rock-salt HfC (Fm-3m), (110) surface, 9.7 Å film | DFT-LDA | vacuum work function 3.83 eV [experiment: HfC (Fm-3m): work function = 3.47 eV (298 K)]